According to r²SCAN, GeSi7 in No. 115 (+4.5% (001) biaxial strain) has a unit-cell edge length a of 4.042 angstrom, a c-axis lattice parameter of 10.53 angstrom, a density of 2.600 g/cm3, a mean nearest-neighbor separation of 2.407 angstrom, a shortest Si–X distance (X in the first shell) of 2.401 angstrom and a largest Si–ligand distance in the first coordination shell of 2.434 angstrom.

According to r²SCAN, B3N2P in No. 21 has a unit-cell edge length a of 3.964 angstrom, a cell length b of 11.84 angstrom, a c-axis lattice parameter of 3.962 angstrom, a density of 3.266 g/cm3 and a mean nearest-neighbor separation of 1.676 angstrom.

According to r²SCAN, zinc-blende CdS in F-43m has a unit-cell edge length a of 5.883 angstrom, a density of 4.712 g/cm3, a mean nearest-neighbor separation of 2.548 angstrom, a shortest Cd–X distance (X in the first shell) of 2.548 angstrom and a largest Cd–ligand distance in the first coordination shell of 2.548 angstrom. Experimentally, CdS (F-43m) has a = 5.818 Å (β (cubic)) and a density of 4.82 g/cm³ (cubic).

According to r²SCAN, MgHg5Se2Te4 in Cm (at 2 GPa) has a unit-cell edge length a of 14.82 angstrom, a cell length b of 4.491 angstrom, a c-axis lattice parameter of 12.58 angstrom, a density of 7.420 g/cm3, a mean nearest-neighbor separation of 2.694 angstrom and a ⟨d⟩ from the Mg site to its 4 NNs of 2.682 angstrom.

At the r²SCAN level, InLi3 in No. 225 (under 3 GPa pressure) shows a unit-cell edge length a of 6.431 angstrom, a density of 3.387 g/cm3, a mean nearest-neighbor separation of 2.785 angstrom and a ⟨d⟩ from the In site to its 8 NNs of 2.785 angstrom.

According to r²SCAN, rutile-type iridium oxide has a unit-cell edge length a of 4.488 angstrom, a c-axis lattice parameter of 3.161 angstrom, a density of 11.70 g/cm3, a mean nearest-neighbor separation of 1.958 angstrom and an average distance from Ir to its 6 nearest neighbors of 1.982 angstrom. In the lab, it shows a = 4.498, c = 3.154 Å (tetragonal) and a density of 11.7 g/cm³.

At the r²SCAN level, Mg3ZnO4 in Pmm2 shows a unit-cell edge length a of 3.479 angstrom, a cell length b of 4.220 angstrom, a c-axis lattice parameter of 6.020 angstrom, a density of 3.801 g/cm3 and a mean nearest-neighbor separation of 2.002 angstrom.

At the GGA-PBEsol level, ZnMgO2 in No. 160 (-2% (0001) biaxial strain) shows a unit-cell edge length a of 3.170 angstrom, a c-axis lattice parameter of 15.95 angstrom, a density of 4.369 g/cm3, a mean nearest-neighbor separation of 1.954 angstrom, a shortest Mg–X distance (X in the first shell) of 1.944 angstrom and a largest Mg–ligand distance in the first coordination shell of 1.967 angstrom.

At the r²SCAN level, Sn2CuAs3 in No. 9 shows a unit-cell edge length a of 7.213 angstrom, a cell length b of 12.49 angstrom, a c-axis lattice parameter of 7.231 angstrom, a density of 5.692 g/cm3, a mean nearest-neighbor separation of 2.458 angstrom and an angle β between the conventional lattice vectors a and c of 109.6 °.

At the r²SCAN level, Al2Ga2N3P in No. 156 (under 5 GPa pressure) shows a unit-cell edge length a of 3.264 angstrom, a c-axis lattice parameter of 10.80 angstrom, a density of 4.439 g/cm3, a mean nearest-neighbor separation of 1.963 angstrom and a ⟨d⟩ from the P site to its 4 NNs of 2.227 angstrom.

According to GGA-PBEsol, AuSb in No. 11 has a unit-cell edge length a of 4.190 angstrom, a cell length b of 3.877 angstrom, a c-axis lattice parameter of 5.613 angstrom, a density of 12.11 g/cm3, a mean nearest-neighbor separation of 2.811 angstrom and an angle β between the conventional lattice vectors a and c of 106.6 °.

At the r²SCAN level, Pb2TlKCl6 in No. 146 shows a unit-cell edge length a of 7.789 angstrom, a c-axis lattice parameter of 19.12 angstrom, a density of 4.318 g/cm3, a mean nearest-neighbor separation of 2.923 angstrom, a shortest K–X distance (X in the first shell) of 3.141 angstrom and a largest K–ligand distance in the first coordination shell of 3.233 angstrom.

According to r²SCAN+D3(BJ), W4Se5STe2 in No. 1 has a unit-cell edge length a of 6.675 angstrom, a cell length b of 6.675 angstrom, a c-axis lattice parameter of 6.983 angstrom, a density of 9.093 g/cm3 and a mean nearest-neighbor separation of 2.518 angstrom.

At the r²SCAN level, V3C2N in No. 71 (+0.5% (001) biaxial strain) shows a unit-cell edge length a of 2.935 angstrom, a cell length b of 4.140 angstrom, a c-axis lattice parameter of 8.763 angstrom, a density of 5.953 g/cm3, a mean nearest-neighbor separation of 2.044 angstrom and a shortest C–X distance (X in the first shell) of 2.032 angstrom.

According to r²SCAN, Zn2ScLa in No. 123 has a unit-cell edge length a of 3.491 angstrom, a c-axis lattice parameter of 7.262 angstrom, a density of 5.903 g/cm3 and a mean nearest-neighbor separation of 2.970 angstrom.

According to r²SCAN+D3(BJ), Sn2VS3Se3 in No. 146 (+2.4% (0001) biaxial strain) has a unit-cell edge length a of 6.562 angstrom, a c-axis lattice parameter of 17.11 angstrom, a density of 4.852 g/cm3, a mean nearest-neighbor separation of 2.487 angstrom, a shortest Se–X distance (X in the first shell) of 2.657 angstrom and a largest Se–ligand distance in the first coordination shell of 2.674 angstrom.

According to r²SCAN, GaPd2Mg in No. 63 has a unit-cell edge length a of 6.155 angstrom, a cell length b of 8.827 angstrom, a c-axis lattice parameter of 4.404 angstrom, a density of 8.519 g/cm3 and a mean nearest-neighbor separation of 2.658 angstrom.

According to GGA-PBEsol, CdZnMgO3 in No. 1 has a unit-cell edge length a of 5.734 angstrom, a cell length b of 5.766 angstrom, a c-axis lattice parameter of 5.788 angstrom, a density of 5.291 g/cm3 and a mean nearest-neighbor separation of 2.003 angstrom.

At the r²SCAN level, Zn2SSe in No. 160 (-1% (0001) biaxial strain) shows a unit-cell edge length a of 3.868 angstrom, a c-axis lattice parameter of 19.28 angstrom, a density of 4.823 g/cm3, a mean nearest-neighbor separation of 2.353 angstrom, a shortest S–X distance (X in the first shell) of 2.325 angstrom and a largest S–ligand distance in the first coordination shell of 2.353 angstrom.

At the r²SCAN level, Zr2HfCN2 in No. 107 shows a unit-cell edge length a of 3.252 angstrom, a c-axis lattice parameter of 13.88 angstrom, a density of 9.067 g/cm3 and a mean nearest-neighbor separation of 2.280 angstrom.

According to r²SCAN+D3(BJ), As3P in No. 2 has a unit-cell edge length a of 5.765 angstrom, a cell length b of 5.815 angstrom, a c-axis lattice parameter of 5.817 angstrom, a density of 4.728 g/cm3 and a mean nearest-neighbor separation of 2.349 angstrom.

According to r²SCAN, Mo6Ta in No. 166 (-2% (0001) biaxial strain) has a unit-cell edge length a of 4.393 angstrom, a c-axis lattice parameter of 19.62 angstrom, a density of 11.49 g/cm3, a mean nearest-neighbor separation of 2.693 angstrom, a shortest Ta–X distance (X in the first shell) of 2.712 angstrom and a largest Ta–ligand distance in the first coordination shell of 2.826 angstrom.

At the r²SCAN level, ScSi2NbO8 in No. 82 shows a unit-cell edge length a of 4.662 angstrom, a c-axis lattice parameter of 10.39 angstrom, a density of 4.737 g/cm3 and a mean nearest-neighbor separation of 1.722 angstrom.

At the r²SCAN level, CsCl-type CoSi in Pm-3m shows a unit-cell edge length a of 2.763 angstrom, a density of 6.851 g/cm3, a mean nearest-neighbor separation of 2.393 angstrom, a shortest Co–X distance (X in the first shell) of 2.393 angstrom and a largest Co–ligand distance in the first coordination shell of 2.393 angstrom. Experiment gives CoSi (P213) a density of 6.56 g/cm³ (300 K).

At the r²SCAN level, gamma-silicon nitride in No. 227 shows a unit-cell edge length a of 7.730 angstrom, a density of 4.034 g/cm3 and a mean nearest-neighbor separation of 1.803 angstrom. Measurements on it find a = 7.738 Å (γ, spinel) and a density of 4.012 g/cm³ (γ (cubic spinel), polycrystal).

According to r²SCAN, VB4 in C2/m has a unit-cell edge length a of 5.654 angstrom, a cell length b of 5.559 angstrom, a c-axis lattice parameter of 2.902 angstrom, a density of 3.995 g/cm3, a mean nearest-neighbor separation of 1.843 angstrom and an average distance from V to its 12 nearest neighbors of 2.207 angstrom.

At the r²SCAN+D3(BJ) level, WSTe in No. 160 (-1.5% (0001) biaxial strain) shows a unit-cell edge length a of 3.297 angstrom, a c-axis lattice parameter of 20.00 angstrom, a density of 9.088 g/cm3, a mean nearest-neighbor separation of 2.512 angstrom, a shortest S–X distance (X in the first shell) of 2.416 angstrom and a largest S–ligand distance in the first coordination shell of 2.416 angstrom.

At the r²SCAN level, rhombohedral cadmium metastannate shows a unit-cell edge length a of 5.476 angstrom, a c-axis lattice parameter of 15.02 angstrom, a density of 7.129 g/cm3, a mean nearest-neighbor separation of 2.087 angstrom and a shortest interatomic distance involving Sn of 2.051 angstrom. As measured, it has a = 5.453, c = 14.96 Å (ilmenite, 298 K). As measured, CdSnO3 (perovskite type, Pnma) has a density of 7.615 g/cm³ (X-ray cell volume).

According to r²SCAN, ZnCdS2 in No. 8 has a unit-cell edge length a of 13.17 angstrom, a cell length b of 3.954 angstrom, a c-axis lattice parameter of 6.944 angstrom, a density of 4.508 g/cm3, a mean nearest-neighbor separation of 2.386 angstrom and an angle β between the conventional lattice vectors a and c of 99.61 °.

According to HSE06, CsPbBr3 in R-3c (-3% biaxial strain in the (0001) plane) has a unit-cell edge length a of 8.202 angstrom, a c-axis lattice parameter of 21.02 angstrom, a density of 4.716 g/cm3, a mean nearest-neighbor separation of 3.113 angstrom, a shortest Pb–X distance (X in the first shell) of 2.982 angstrom and a largest Pb–ligand distance in the first coordination shell of 2.982 angstrom. Experimentally, unstrained CsPbBr3 (orthorhombic, Pnma) has a density of 4.87 g/cm³ (300 K).

According to HSE06, Sn2Pb3SeTe4 in No. 166 has a unit-cell edge length a of 4.512 angstrom, a c-axis lattice parameter of 55.31 angstrom, a density of 7.398 g/cm3, a mean nearest-neighbor separation of 3.164 angstrom, a shortest Se–X distance (X in the first shell) of 3.111 angstrom and a largest Se–ligand distance in the first coordination shell of 3.111 angstrom.

At the GGA-PBEsol level, Al2GaFe3 in No. 123 shows a unit-cell edge length a of 2.851 angstrom, a c-axis lattice parameter of 8.525 angstrom, a density of 6.979 g/cm3 and a mean nearest-neighbor separation of 2.458 angstrom.